orthorhombic MgCaB<sub>14</sub> (#74), Si<sub>B</sub>, Wyckoff site 8h, x = 0, y = 0.14, z = 0.38, growth conditions giving the lowest defect formation energy; r2SCAN with HSE06 band edges; defect formation energy ΔH<sub>D</sub>,q (q = +1, E<sub>F</sub> = E<sub>V</sub>) 1.18 eV; defect formation energy ΔH<sub>D</sub>,q (q = 0, E<sub>F</sub> = E<sub>V</sub>) 2.92 eV